Calculated properties

DFT-r2SCAN predicts that RuBeAl2 (Fm-3m) has a ΔEf of -0.3 eV/atom. DFT-r2SCAN gives PN2 (No. 205) a G-modulus of 108 GPa and a Young modulus of 273 GPa. RPBE against the same mixture gives 2H-LaBr2 (No. 194) (compare: mixture) an energy above the competing-phase mixture (RPBE) of -36 meV per atom. r2SCAN+U gives NiPd2O3 (No. 123) a mass density of 7.22 g/cm³, a ΔE vs. competing phases of 398 meV per atom and a density of states at the Fermi level of 0.32 per eV per atom. diffusion Monte Carlo on cohesion (with LDA's fixed nodes, against r2SCAN+rVV10) gives Cs2NaLi2I5 (No. 12) a DMC correction to the cohesive energy of 0.03 eV/atom. DFT-r2SCAN gives YMnRh2 (Fm-3m) a mass density of 8.58 g/cm³, a ΔE vs. competing phases of 28 meV per atom, a cohesive energy of the solid of 5.18 eV/atom and a density of states at the Fermi level of 0.45 per eV per atom. AFQMC on cohesion (with the RPA's size correction) predicts that Li2MgSiO4 (No. 82) has an AFQMC cohesive energy of 5.43 eV/atom and a relative correlation contribution to the cohesive energy of 30 %. r2SCAN+rVV10 gives TlBiTe2 (P63/mmc) a ΔEf of -0.3 eV/atom.